Computed values

compound	symmetry	system	theory	remark	surface energy γ [J/m^2]
Mg3ZnTe4 (magnesium zinc telluride)	P-43m	(210) facet	r²SCAN+rVV10	-	0.6
CN3Ta4(110)	C2	-	DFT (r2SCAN)	-	3.1
Fe4B (iron boride)	P-421c	(101) facet	DFT (r2SCAN)	-	2.3
B3Bi2Br3(111)	I4/mcm	-	r²SCAN+rVV10	perhaps lowered by a distortion	0.2
BaPa2P4	I-42d	(101) surface	DFT-PBEsol	-	1.1
Tl3CdCl5	C2/m	(100) surface	r²SCAN+rVV10	-	0.2
Ti3ReO	Cmcm	(010) surface	DFT (r2SCAN)	-	1.8
Mg3CdV2F12 (magnesium cadmium vanadium fluoride)	Cmm2	(100) facet	r²SCAN+U	-	0.7
Ta2C	P63/mmc	(20-21) surface	DFT (r2SCAN)	-	2.7
beta-uranyl sulfate(101)	-	-	DFT (r2SCAN)	-	0.0
intermetallic FeGa5(112)	I4/mcm	-	DFT (r2SCAN)	-	0.9
FeTiTe (iron titanium telluride)	F-43m	(111) facet, no spin	DFT (r2SCAN)	may be polar	1.7
intermetallic ReAl2(001)	I4/mmm	-	DFT (r2SCAN)	-	1.4
GeSi7(21-30)	P63mc	-	DFT (r2SCAN)	-	1.4
intermetallic Ti4NbOs(20-1)	C2/m	-	DFT (r2SCAN)	-	2.2
CdZn3O4	P21	(30-2) surface	DFT (r2SCAN)	-	1.1
ZrW2O6 (zirconium tungsten oxide)	P21/c	(100) facet	DFT (r2SCAN)	-	1.6
B2 CoFe(100)	-	-	DFT (r2SCAN)	-	3.0
GeNi2Si(10-1)	P21/m	no spin	DFT (r2SCAN)	-	1.7
GaGe2Ni3Si3(031)	Imm2	no spin	DFT (r2SCAN)	-	1.1
Li3Y7Ge2S8	R3m	(0001) surface	DFT (r2SCAN)	-	0.4
B2Cd4HgO10Pb(001)	Pnma	-	DFT (r2SCAN)	-	0.8
ThGe	I41md	(112) surface	DFT (r2SCAN)	-	0.8
Ga2Mg3O18Te4(0001)	R32	-	DFT (r2SCAN)	may be polar	1.1
Zr4CoNi3Ge4 (zirconium cobalt nickel germanide)	P-43m	(111) facet	DFT (r2SCAN)	-	2.0
Ba3Hf5O13 (barium hafnium oxide)	Pmma	(011) facet	DFT (r2SCAN)	-	1.1
Mg2RhCuSb2 (magnesium rhodium copper antimonide)	I-42d	(110) facet	r²SCAN+rVV10	-	1.2
AlMgNa3O6Sn(131)	C2	-	DFT (r2SCAN)	-	0.9
Ra2P	R-3m	(0001) surface	r²SCAN+D4	-	0.2
LaWB4 (lanthanum tungsten boride)	Pbam	(110) facet	DFT (r2SCAN)	-	2.1
ScReC2	R3m	(10-11) surface	DFT (r2SCAN)	-	2.5
hafnia (HfO2)	Pbcn	(110) facet	DFT (r2SCAN)	-	1.6